Q: What does PBEsol ΔSCF on r2SCAN+rVV10 geometries give for a Cl atom (bonded to Al of the surface; accepting an H bond from N) of reacted BCl3 (split into BCl2F (with F from the slab, with no bond to the surface) and Cl (on Al)) on AlN(10-10), with one F on each top Al and one H on each top N (coverage 1.08 per nm²) (remark: not checked against measurements; other products may be lower)?
A: The core-level Cl 2p3/2 binding-energy shift (relative to Cl bonded to B in gaseous BCl3) is -1.80 eV.

Q: What does PBEsol ΔSCF on r2SCAN+rVV10 geometries give for a Cl atom (bonded to W; Cl-W 2.30 Å) of intact adsorbed WCl5 on Si-terminated bare CoSi2(111) surface (outermost trilayer Si-Co-Si) (coverage 0.91 per nm²) (remark: not checked against measurements; may be in another magnetic state; at best metastable, as a reacted form is lower)?
A: The core-level Cl 2p3/2 binding-energy shift (relative to Cl bonded to H in gaseous HCl, after adding the adsorbate-free surface's work function) is -4.11 eV.